Simulation summary

corundum-type Mg$_4$Ta$_2$O$_9$ | DFT (r2SCAN) | binding energy per atom relative to free atoms: 6.31 eV atom⁻¹
full-Heusler Rh$_2$MnGe | r2SCAN+rVV10 | binding energy per atom relative to free atoms: 5.39 eV atom⁻¹
LuN (Fm-3m) | DFT (r2SCAN) | binding energy per atom relative to free atoms: 6.63 eV atom⁻¹
Cs2AgF4 (Cmce) | DFT (r2SCAN) | binding energy per atom relative to free atoms: 3.42 eV atom⁻¹
Cr2(SO4)3 (R-3) | DFT (r2SCAN) | binding energy per atom relative to free atoms: 4.63 eV atom⁻¹
La$_4$FeSb$_2$S$_{10}$ (Pbcm) | r2SCAN+rVV10 | binding energy per atom relative to free atoms: 5.10 eV atom⁻¹
alpha-tin(II) sulfide (Pnma), structure relaxed with r2SCAN+rVV10 | AFQMC | binding energy per atom relative to free atoms: 3.77 eV atom⁻¹ [measured: cohesive energy 682 kJ/mol (heats of formation)]
eulytite (bismuth orthosilicate) | DFT (r2SCAN) | binding energy per atom relative to free atoms: 5.19 eV atom⁻¹
NaClO3 (P213) | DFT (r2SCAN) | binding energy per atom relative to free atoms: 2.89 eV atom⁻¹
paraelectric antimony sulfide iodide | DFT (r2SCAN) | binding energy per atom relative to free atoms: 2.62 eV atom⁻¹
CeN (Fm-3m) | DFT (r2SCAN) | binding energy per atom relative to free atoms: 6.08 eV atom⁻¹ [measured: cohesive energy 293 kcal/mol (six-coordinate structure)]
LaNi$_{12}$B$_6$ (lanthanum nickel boride) (Cmc2$_1$) | DFT (r2SCAN) | binding energy per atom relative to free atoms: 5.49 eV atom⁻¹
L21 Ni$_2$NbGa, single point on the r2SCAN geometry | RPA | binding energy per atom relative to free atoms: 4.91 eV atom⁻¹
intermetallic Rh$_2$TiSn (I4/mmm) | r2SCAN+rVV10 | binding energy per atom relative to free atoms: 5.81 eV atom⁻¹
cementite-type Pd$_3$Si | r2SCAN+rVV10 | binding energy per atom relative to free atoms: 5.15 eV atom⁻¹
cubic perovskite potassium manganese trifluoride | DFT (r2SCAN) | binding energy per atom relative to free atoms: 4.33 eV atom⁻¹